formula & symmetry & case & method & remark & result & experiment \\
\hline
Ca2HfNbSb4 (calcium hafnium niobium antimonide) & P2/m & - & r2SCAN meta-GGA & - & cell volume per atom 27 A^3/atom & - \\
Ag2Ge2Si2As5P & P1 & - & r2SCAN meta-GGA & - & enthalpy of formation 0.0 eV/atom & - \\
In3AlAs3Sb & Pmm2 & at 2 GPa & HSE06 hybrid DFT & - & softest optical mode frequency at q = 0 (negative if unstable) 41.27 cm⁻¹ & - \\
Fe2Co & I4/mmm & at 8 GPa & DFT-LDA & - & magnetic moment per atom 2.3 μ_B/atom & - \\
Mg3CdO4 (magnesium cadmium oxide) & Imm2 & - & optPBE-vdW & - & cell volume per atom 13 A^3/atom & - \\
LuZrN2 (lutetium zirconium nitride) & R-3m & - & DFT (PBEsol) & - & softest optical mode frequency at q = 0 (negative if unstable) 144.2 cm⁻¹; 300 K lattice-scattering resistivity in the basal plane 12.21 uOhm cm; phonon-limited electrical resistivity ρc at 300 K 11.75 uOhm cm; dimensionless electron–phonon coupling λel-ph 0.436; electronic MFP λe (T = 300 K) 9.416 nm & - \\
MoBiAs & Cmc21 & - & DFT (PBEsol) & without LO-TO splitting & ω_max(Γ) 261 cm⁻¹ & - \\
SrHfF6 (strontium hafnium fluoride) & Fm-3m & - & DFT (PBEsol) & - & compression modulus 52 GPa & - \\
PbSi3C3Sn & Pm & +1% isotropic strain within the (001) plane & HSE06 hybrid DFT & - & cell volume per atom 16 A^3/atom & - \\
Nb-Mo-Ir-Al compound Nb2Mo4IrAl & Pm & - & PET-OMAD-S (machine-learned potential) & - & enthalpy of formation -0.3 eV/atom & - \\
CdHgBe2Te4 (cadmium mercury beryllium telluride) & P3m1 & - & DFT (PBEsol) & - & compression modulus 47 GPa & - \\
In2GaAlAs4 (indium gallium aluminum arsenide) & P3m1 & - & WC & - & cell volume per atom 26 A^3/atom & - \\
Hg-Al compound Hg2Al & Cmmm & - & PET-MAD-S 1.6 (machine-learned potential) & - & enthalpy of formation 0.2 eV/atom & - \\
MgLaPtAu & R3m & - & r2SCAN+SOC & - & cell volume per atom 22 A^3/atom & - \\
ScAuS2 & R-3m & - & PET-MAD-S 1.6 (machine-learned potential) & - & Hill-averaged shear modulus GH 17.37 GPa; E_Hill 48.01 GPa; second-order elastic constant C11 83.30 GPa; second-order elastic constant C12 29.54 GPa; second-order elastic constant C13 54.42 GPa; second-order elastic constant C33 267.7 GPa & - \\
MAX-phase Mo2GaC & - & +1% isotropic strain within the (0001) plane & PBEsol+DMFT & - & calculated E_gap 0.0 eV & unstrained Mo2GaC (MAX phase, P63/mmc): band gap = 0 eV (a metal, no gap) \\